First-principles data

polar Pca2₁ phase of Hf$_{0.25}$Zr$_{0.75}$O$_2$ with 6.25 cat.% Ga and compensating vacancies on 1.56% of O sites, stress-free, one SQS (Zr$_{23}$Hf$_7$Ga$_2$O$_{63}$), homogeneous switching, polar layers become spacers and spacers become polar by r²SCAN (remark: the same calculation in r2SCAN+rVV10 missed its lab check; real films switch at far lower fields) -> intrinsic coercive field from the path's steepest slope (forward) 6.1 MV/cm, intrinsic coercive field from the path's steepest slope (backward) 4.0 MV/cm
aqueous-phase scission of the zinc–tellurium bond in Zn(OH)(H$_2$O)$_2$-TeH (a molecular model for ZnTe) by HF, 3 added explicit waters, c(etchant) = 1 mol/L, via initial addition of the new group to the metal by ωB97M-V/SMD//B3LYP-D4 (remark: this method missed its lab check; a structure keeps a stray imaginary mode; the metal has fewer neighbors than in many solids, so may react far more easily than its film; the metal may hold too few waters; ωB97M-V's barriers on metals are below measured ones) -> Gibbs energy barrier at 25 °C (largest rise from the reactants or any minimum reached first) 43.9 kJ/mol, log10 of the Eyring rate per bond in s⁻¹ (25 °C, 1 mol/L of etchant) 5.1
amorphous InGaZnO$_4$ generated with a cooling rate of 3 K/ps, In atom (bonded to 6 O; 3.71 Å from the defect) at an O vacancy holding one H (charge -1; as H on metal; the missing O was bonded to 2 Ga and 2 Zn; nearest metals Ga at 1.6 Å, Zn at 1.7 Å, Zn at 2.0 Å, Ga at 2.5 Å and Zn at 3.4 Å) by LAK on r2SCAN geometries (remark: such values missed their lab check, which had only other elements; a learned potential made the glass; it may ionize in a larger cell; metals trap two of the electrons, and in HSE06 such forms are almost never as stable as charge +1) -> quadrupole coupling C_Q of ¹¹⁵In 243 MHz
2H-MoTe2 (P63/mmc) with Ge on 2.08% of the Te sites (5.4×10²⁰ cm⁻³), bulk layered crystal, periodic array of neutral dopants, at the undoped r2SCAN+rVV10 lattice, no spin-orbit coupling by TASK on r2SCAN+rVV10 geometries (remark: not checked against measurements) -> band velocity relative to the undoped band's (corrected for the array's band folding, valence band, at the level that one hole per dopant would reach) 0.68, spectral weight kept by the unfolded band (valence band, at the level that one hole per dopant would reach) 69 %, share of the band on Ge (valence band, at the level that one hole per dopant would reach) 0.8 %, share of the band on the replaced atom before doping (valence band, at the level that one hole per dopant would reach) 0.6 %
Cu(111)/bcc Ta(110) CSL heterointerface containing Cr, interfacial solute density of one atom per 0.78 nm², 14:10 surface cells in coincidence at 10.2°, tantalum layer strained by 3.1% and -2.7% by GGA-PBEsol (remark: not checked against measurements; an idealized interface, with no sites tried inside the Ta) -> segregation energy from a substitutional site in bulk Cu (negative if bound) (most stable site) -0.31 eV
F-covered Si(100)-p(2×1) with all dimers doubly occupied (one F per dimer Si), surface Si atom (bonded to 3 Si, and to N of the adsorbate; 1.4 Å below the adsorbate-free surface's top heavy atom) beside reacted HfCp(NMe2)3 (split into C9H17FHfN2 (with F from the slab, with no bond to the surface) and C2H6N (on Si)), surface coverage 0.85 nm⁻² by r2SCAN+rVV10 (remark: other products may be lower) -> shortest bond length Si-Si 2.36 Å, longest bond length Si-Si 2.43 Å, bond length Si-N (to the adsorbate) 1.71 Å
a-In-Ga-O (cation ratio In:Ga = 1:2), O atom (bonded to 2 In and 1 Ga at 1.81 to 2.20 Å), undefected host, quenched structure no. 6 by HSE06 on r2SCAN geometries (remark: such values missed their lab check; a learned potential made the glass) -> quadrupole coupling C_Q of ¹⁷O 5.82 MHz
pristine W(110), band of the bend of CH bonded to two C and two W (mixed with the bend of CH bonded to two C and W; C-C stretch of CH bonded to two C and W; the 3rd highest in wavenumber of 5 such; 2 modes per cell) at the reacting site after the step RuCp2 → Ru(C5H5)* + C5H5*, supercell cross-section 1.1 nm² by r2SCAN+rVV10 (remark: the product may have lower forms) -> share of the named motion in the band 44 %
Cl/Si$_{0.5}$Ge$_{0.5}$(100)-(2×1) with two Cl per dimer, one on each atom, C atom (in C5H5; bonded to 2 H and 2 C) of reacted MgCp2 (turned into C10H10ClMg (with Cl from the slab, on Cl and Si)), surface coverage 0.82 nm⁻² by r2SCAN ΔSCF on r2SCAN+rVV10 geometries (remark: not checked against measurements; one random arrangement of the alloy; other products may be lower) -> core-level C 1s binding-energy shift (relative to C bonded to H, 2 C and Mg in gaseous MgCp2) 0.31 eV, initial-state part of the C 1s shift (relative to C bonded to H, 2 C and Mg in gaseous MgCp2) 1.49 eV, final-state (screening) part of the C 1s shift (relative to C bonded to H, 2 C and Mg in gaseous MgCp2) -1.18 eV
a-Ga-Zn-O (cation ratio Ga:Zn = 2:1), H on metal at interstitial H (charge -1) by HSE06 on r2SCAN geometries (remark: such values missed their lab check, which had only other elements; a learned potential made the glass; some sites include a lasting rearrangement of the glass; most sites probably have a lower form) -> size of the quadrupole coupling C_Q of ²H (mean over the 13 sites where it's bonded to 1 Ga and 1 Zn) 0.069 MHz, size of the quadrupole coupling C_Q of ²H (mean over the 3 sites where it's bonded to 2 Zn) 0.067 MHz
amorphous In-Ga-Zn oxide (In:Ga:Zn = 3:2:1), O atom (bonded to 2 Ga and 1 Zn; 1.86 Å from the defect) at interstitial H (charge +1; as a hydroxyl; nearest metals Zn at 2.4 Å, In at 2.5 Å, Zn at 2.5 Å, Ga at 2.6 Å and Zn at 2.7 Å) by r²SCAN (remark: such values missed their lab check; a learned potential made the glass) -> quadrupole coupling C_Q of ¹⁷O 4.18 MHz, field-gradient asymmetry η 0.86
O dangling bond (one Si neighbour) near the interface of SiO$_2$ on Si-matched strained Si$_{0.5}$Ge$_{0.5}$(001), 5.3 Å into the amorphous SiO2 from interface 1, total charge 0, reaction: O-H → bare O + H on a nearby anion by HISS (remark: one path at one site in one model; not checked against measurements) -> forward barrier 3.08 eV, reverse barrier 0.52 eV, reaction energy (final less initial state) 2.57 eV